{"formula": "Ta3Si2", "sg": "P4/mbm, #127", "case": "neutral interstitial hydrogen (H_i), 30-atom cell, Si-rich", "xc": "HSE06", "remark": "doubtful: it includes the strain energy of another functional's geometry", "energy of formation [eV]": 0.30}
{"formula": "La2PdSi3", "sg": "P6/mmm, #191", "case": "neutral palladium vacancy (VPd), 24-atom cell", "xc": "HSE06", "density of states within about 0.4 eV of the Fermi energy [states/eV per atom]": 0.380}
{"formula": "Sc6Ru5Sn", "sg": "Immm, #71", "xc": "PBEsol", "ΔE_f [eV per atom]": -0.58}
{"formula": "InMn2GaO6", "sg": "R3, #146", "case": "neutral antisite indium on the manganese sublattice (InMn) (site 1 of 2), 40-atom cell", "xc": "r²SCAN", "avg. 1NN radial relaxation around the defect (+ outward, − inward) [Å]": 0.178, "largest atomic shift in the host crystal [Å]": 0.229}
{"formula": "Sn2Ge3C", "sg": "Imm2, #44", "case": "(100) slab, 7.8 Å film", "xc": "r²SCAN", "mean distance to the closest neighbouring atom [Å]": 2.174, "distance between the top and bottom atomic planes of the slab [Å]": 6.714, "closest atom–atom distance [Å]": 1.875}
{"formula": "CoGa2", "sg": "Fddd, #70", "xc": "AM05", "remark": "doubtful: it includes the strain energy of another functional's geometry", "ΔE_f [eV per atom]": -0.28}
{"formula": "Mg9LaSc2", "sg": "C2/m, #12", "case": "neutral magnesium vacancy (VMg) (10-fold site), 36-atom cell, from the pure elements", "xc": "r²SCAN+SOC", "remark": "doubtful: it includes the strain energy of another functional's geometry", "energy of formation [eV]": 1.15}
{"formula": "Hf2TiVMo8", "sg": "P-4m2, #115", "xc": "PBEsol", "density of states within about 0.4 eV of the Fermi energy [states/eV per atom]": 0.740, "enthalpy of mixing ΔH_mix from the P-4m2 end members TiV3Mo8 and Hf3TiMo8 [meV atom⁻¹]": 0.799}